A C atom (in a molecule with no bond to the surface; bonded to 3 H and C) of intact adsorbed BuNH2 on α-cristobalite SiO2(101) with 2.4 OSiMe3 and 2.4 OH per nm² (coverage 0.61 per nm²) was studied in r²SCAN ΔSCF on r²SCAN+rVV10 geometries (remark: its lab check passed, but had no case like this; one of several forms of this termination), where its C 1s binding energy (referenced to the vacuum level of the adsorbate-free surface, calibrated to one measured line) equals 290.06 eV.
A C atom (in C8H10O2Ru; bonded to 3 H and C; one of 2 alike) of the adsorbed product of the step Ru(dmbd)(CO)3 → Ru(dmbd)(CO)2* + CO* (dmbd = 2,3-dimethylbutadiene) on uncovered (110) face of tungsten (0.88 nm⁻² coverage) was studied in r²SCAN ΔSCF on r²SCAN+rVV10 geometries (remark: its lab check passed, but had no case like this; the product may have lower forms), where its C 1s core-level binding energy relative to EF (calibrated against one experimental peak) equals 284.54 eV.
A C atom (bonded to 2 H and O, and to Ti of the surface) of intact adsorbed HCHO on bare TiN (100) substrate (0.86 nm⁻² coverage) was studied in RPBE ΔSCF on r²SCAN+rVV10 geometries (remark: its lab check passed, but had no case like this), where its C 1s core-level binding energy relative to EF (calibrated against one experimental peak) equals 284.36 eV.
Within r²SCAN ΔSCF on r²SCAN+rVV10 geometries, a C atom (in C5H5Mg; bonded to H, 2 C and Mg; one of 5 alike) of the adsorbed product of the step MgCp2 → Mg(C5H5)* + C5H5* on clean Si(100)-p(2×2) with buckled dimers (0.85 nm⁻² coverage) (remark: its lab check passed, but had no case like this; the product may have lower forms) is found to have a C 1s binding energy (referenced to the vacuum level of the adsorbate-free surface, calibrated to one measured line) of 289.12 eV.
A C atom (bonded to 2 H, N and C; one of 4 alike) of intact adsorbed SiH2(NEt2)2 on bare m-ZrO2(-111) surface (0.75 nm⁻² coverage) was studied in r²SCAN ΔSCF on r²SCAN+rVV10 geometries (remark: its lab check passed, but had no case like this), where its C 1s binding energy (referenced to the vacuum level of the adsorbate-free surface, calibrated to one measured line) equals 290.54 eV.
A C atom (in C2H5; bonded to 2 H and C, and to Ga of the surface; one of 2 alike) of reacted AlEt3 (split into C2H5Al (on Ga and N) and 2 × C2H5 (on Ga)) on bare GaN (10-10) substrate (1.01 nm⁻² coverage) was studied in r²SCAN ΔSCF on r²SCAN+rVV10 geometries (remark: its lab check passed, but had no case like this; other products may be lower), where its C 1s binding energy (referenced to the vacuum level of the adsorbate-free surface, calibrated to one measured line) equals 288.61 eV.
Within r²SCAN ΔSCF on r²SCAN+rVV10 geometries, a C atom (bonded to N and 2 C) of intact adsorbed benzotriazole on uncovered (0001) face of cobalt (1.19 nm⁻² coverage) (remark: its lab check passed, but had no case like this) is found to have a C 1s core-level binding energy relative to EF (calibrated against one experimental peak) of 285.96 eV.
Within HSE06 ΔSCF on r²SCAN+rVV10 geometries, a C atom (in CO2; bonded to 2 O, and to N of the surface) of reacted CO2 (turned into CH2NO2 (with NH2 from the slab, on Al)) on AlN(0001), with NH2 on three in four of the top Al atoms and NH3 on the rest (coverage 1.00 per nm²) (remark: its lab check passed, but had no case like this; the slab has an unscreened polarization field; the slab's own field lowers the top's lines by roughly 0.55 eV against the substrate's; other products may be lower; less sure, as electrons probably drifted into a level that the hole pulls down) is found to have a C 1s binding energy (referenced to the vacuum level of the adsorbate-free surface, calibrated to one measured line) of 293.72 eV.
Within HSE06 ΔSCF on r²SCAN+rVV10 geometries, a C atom (in C12H30N4W; bonded to 3 H and N; C-N 1.48 Å) of reacted W(NtBu)2(NMe2)2 (turned into C12H31N4OW (with OH from the slab, on Hf and O)) on hydroxylated monoclinic HfO2(-111) surface (2.3 terminal OH/nm², 2.3 bridging OH/nm²) (0.57 nm⁻² coverage) (remark: its lab check passed, but had no case like this; other products may be lower) is found to have a C 1s binding energy (referenced to the vacuum level of the adsorbate-free surface, calibrated to one measured line) of 289.64 eV.
A C atom (bonded to H, O and 2 C) of intact adsorbed AlMe2(OiPr) on bare anatase TiO2(101) (coverage 0.86 per nm²) was studied in HSE06 ΔSCF on r²SCAN+rVV10 geometries (remark: its lab check passed, but had no case like this), where its C 1s binding energy (referenced to the vacuum level of the adsorbate-free surface, calibrated to one measured line) equals 291.63 eV.
A C atom (bonded to 3 H and C) of intact adsorbed EtOH on bare α-Al2O3(1-102) (coverage 0.82 per nm²) was studied in PBEsol ΔSCF on r²SCAN+rVV10 geometries, where its C 1s binding energy (referenced to the vacuum level of the adsorbate-free surface, calibrated to one measured line) equals 290.51 eV.
Within r²SCAN ΔSCF on r²SCAN+rVV10 geometries, a C atom (bonded to H and 2 C, and to Al of the surface) of intact adsorbed CoCp(CO)2 on uncovered (111) face of aluminum (0.91 nm⁻² coverage) (remark: its lab check passed, but had no case like this; partly dissociated, with a bond stretched by over 18%) is found to have a C 1s core-level binding energy relative to EF (calibrated against one experimental peak) of 283.66 eV.